Simulation summary

Task: estimate the vdW-DF2 result for the point defect Va_Ga^{0} (next to 6 Cu, 7 Ga and 1 Sc) in Ga7Cu5Sc (space group C2) (periodic cell with 26 atoms).
Answer: density of states N(E) averaged over approximately E_F ± 0.4 eV 0.325 states/eV per atom

Task: estimate the MS-B86bl result for the point defect Nb_Si (site 2 of 4) in SiO2 (space group P1) (1/16 substitution).
Answer: cell spin magnetic moment 1 μ_B and largest single-site spin moment (m_max) 0.711 μ_B

Task: estimate the r2SCAN meta-GGA result for a neutral As interstitial in In2Ga2P3As (space group Fmm2) (32-atom cell).
Answer: greatest distance moved by any host atom 1.148 angstrom

Q: What does CHGNet 0.3.0 (machine-learned potential) give for the (010) YSeO3F surface (space group P2_1/m) (t_film = 14.0 Å)?
A: The surface energy is 0.28 J m⁻².